Simulation summary

crystal; system; functional; remark; quadrupole coupling C_Q of ¹⁷O [MHz]
amorphous InGaZnO4 generated with a cooling rate of 270 K/ps; "O atom (bonded to 2 In, 1 Ga and 1 Zn; 3.48 Å from the defect) at an O vacancy (charge 0; the missing O was bonded to 2 Ga and 1 Zn; nearest metals Zn at 1.6 Å, Ga at 1.8 Å, Ga at 1.8 Å, Zn at 3.2 Å and In at 3.4 Å)"; LAK on r²SCAN geometries; "such values missed their lab check; a learned potential made the glass"; -2.28